Calculated properties

| compound | system | theory | remark | ²H quadrupole coupling C_Q (eQV_zz/h) [MHz] | EFG asymmetry parameter η |
|---|---|---|---|---|---|
| amorphous InGaZnO<sub>4</sub> quenched at 3 K/ps | H atom (neighbours Ga at 1.72 Å (which has 5 O), Zn at 1.78 Å (4 O); nearest O at 2.40 and 2.54 Å) at interstitial H (charge -1; as H on metal; nearest metals Ga at 1.7 Å, Zn at 1.8 Å, Ga at 2.5 Å, In at 2.9 Å and In at 3.2 Å) | HSE06 on r2SCAN geometries | such values missed their lab check, which had only other elements; a learned potential made the glass; usually not the lowest form at this charge | 0.074 | 0.10 |
| amorphous multicomponent oxide with In, Ga and Zn cations in a mole ratio of 2:1:1 | H atom (of a hydroxyl; nearest O at 0.967 and 2.56 Å; its O has In at 2.17 Å (which has 6 O), In at 2.25 Å (6 O), In at 2.29 Å (6 O)) at interstitial H (charge +1; as a hydroxyl; nearest metals In at 2.7 Å, In at 2.7 Å, In at 2.8 Å, In at 3.2 Å and Ga at 3.4 Å) | LAK on r2SCAN geometries | such values missed their lab check, which had only other elements; a learned potential made the glass | 0.300 | 0.02 |
| amorphous Ga-Zn-O with Ga:Zn = 2:1 | H atom (neighbours Ga at 1.60 Å (which has 3 O), Zn at 1.80 Å (3 O); nearest O at 2.75 and 2.75 Å) at interstitial H (charge -1; as H on metal; nearest metals Ga at 1.6 Å, Zn at 1.8 Å, Ga at 2.9 Å, Ga at 3.2 Å and Zn at 3.2 Å) | LAK on r2SCAN geometries | such values missed their lab check, which had only other elements; a learned potential made the glass; usually not the lowest form at this charge; includes a lasting rearrangement of the glass | 0.067 | 0.48 |
| amorphous In-Ga oxide (In:Ga = 1:1) | H atom (neighbours Ga at 1.61 Å (which has 3 O), Ga at 1.97 Å (5 O); nearest O at 2.42 and 2.55 Å) at interstitial H (charge -1; as H on metal; nearest metals Ga at 1.6 Å, Ga at 2.0 Å, Ga at 2.8 Å, In at 3.2 Å and In at 3.2 Å) | LAK on r2SCAN geometries | such values missed their lab check, which had only other elements; a learned potential made the glass; usually not the lowest form at this charge | 0.071 | 0.21 |
| In<sub>2</sub>O<sub>3</sub> (amorphous) | H atom (neighbours In at 1.90 Å (which has 5 O), In at 2.07 Å (5 O), In at 2.35 Å (5 O); nearest O at 2.79 and 2.80 Å) at an O vacancy holding two H (charge 0; as two H on metals; the missing O was bonded to 4 In; nearest metals In at 2.0 Å, In at 2.2 Å, In at 2.3 Å, In at 2.6 Å and In at 3.7 Å) | LAK on r2SCAN geometries | such values missed their lab check, which had only other elements; a learned potential made the glass | 0.053 | 0.25 |
| amorphous In-Ga-Zn oxide (In:Ga:Zn = 3:1:1) | H atom (neighbours Zn at 1.68 Å (which has 3 O), In at 1.83 Å (5 O); nearest O at 2.66 and 2.77 Å) at an O vacancy holding one H (charge -1; as H on metal; the missing O was bonded to 3 In; nearest metals In at 1.8 Å, In at 2.0 Å, In at 2.5 Å, Zn at 2.6 Å and In at 3.6 Å) | LAK on r2SCAN geometries | such values missed their lab check, which had only other elements; a learned potential made the glass; metals trap two of the electrons, and in HSE06 such forms are almost never as stable as charge +1 | 0.078 | 0.14 |
| amorphous multicomponent oxide with In, Ga and Zn cations in a mole ratio of 2:2:1 | H atom (neighbours Ga at 1.58 Å (which has 4 O); nearest O at 2.68 and 2.75 Å) at interstitial H (charge -1; as H on metal; nearest metals Ga at 1.6 Å, In at 2.7 Å, Zn at 2.8 Å, In at 3.1 Å and Ga at 3.5 Å) | LAK on r2SCAN geometries | such values missed their lab check, which had only other elements; a learned potential made the glass; usually not the lowest form at this charge; includes a lasting rearrangement of the glass | 0.069 | 0.04 |
| amorphous In-Ga-Zn oxide (In:Ga:Zn = 2:1:2) | H atom (neighbours Zn at 1.71 Å (which has 3 O), Zn at 1.74 Å (4 O); nearest O at 2.50 and 2.61 Å) at interstitial H (charge -1; as H on metal; nearest metals Zn at 1.7 Å, Zn at 1.7 Å, In at 2.7 Å, In at 3.2 Å and Zn at 3.4 Å) | HSE06 on r2SCAN geometries | such values missed their lab check, which had only other elements; a learned potential made the glass; usually not the lowest form at this charge | 0.038 | 0.89 |
| amorphous Ga-Zn-O with Ga:Zn = 1:2 | H atom (neighbours Zn at 1.69 Å (which has 3 O), Zn at 1.72 Å (4 O); nearest O at 2.54 and 2.59 Å) at interstitial H (charge -1; as H on metal; nearest metals Zn at 1.7 Å, Zn at 1.7 Å, Zn at 2.6 Å, Ga at 2.6 Å and Zn at 3.4 Å) | DFT (r2SCAN) | such values missed their lab check, which had only other elements; a learned potential made the glass; usually not the lowest form at this charge | -0.040 | 0.65 |
| amorphous In-Ga-Zn oxide (In:Ga:Zn = 1:4:1) | H atom (of a hydroxyl; nearest O at 0.989 and 1.72 Å; its O has Ga at 1.86 Å (which has 4 O), Ga at 1.96 Å (5 O)) at interstitial H (charge -1; as a hydroxyl; nearest metals Ga at 2.4 Å, Ga at 2.4 Å, Ga at 2.4 Å, Ga at 2.5 Å and Ga at 2.8 Å) | HSE06 on r2SCAN geometries | such values missed their lab check, which had only other elements; a learned potential made the glass; it may ionize in a larger cell; metals trap two of the electrons, and in HSE06 such forms are almost never as stable as charge +1 | 0.214 | 0.11 |
| amorphous In-Zn-O with In:Zn = 1:3 | H atom (neighbours Zn at 1.64 Å (which has 3 O), Zn at 1.70 Å (3 O); nearest O at 2.74 and 2.75 Å; H at 2.15 Å) at an O vacancy holding two H (charge 0; as two H on metals; the missing O was bonded to 1 In and 3 Zn; nearest metals Zn at 1.9 Å, Zn at 2.1 Å, Zn at 2.2 Å, In at 2.3 Å and Zn at 3.0 Å) | LAK on r2SCAN geometries | such values missed their lab check, which had only other elements; a learned potential made the glass | 0.077 | 0.21 |
| amorphous In-Ga-Zn oxide (In:Ga:Zn = 1:1:2) | H atom (neighbours Zn at 1.61 Å (which has 3 O), Ga at 1.73 Å (4 O); nearest O at 2.61 and 2.68 Å) at an O vacancy holding one H (charge -1; as H on metal; the missing O was bonded to 1 In, 1 Ga and 2 Zn; nearest metals Zn at 2.1 Å, In at 2.3 Å, Zn at 2.3 Å, Ga at 2.5 Å and Ga at 3.4 Å) | HSE06 on r2SCAN geometries | such values missed their lab check, which had only other elements; a learned potential made the glass; metals trap two of the electrons, and in HSE06 such forms are almost never as stable as charge +1; includes a lasting rearrangement of the glass | 0.082 | 0.27 |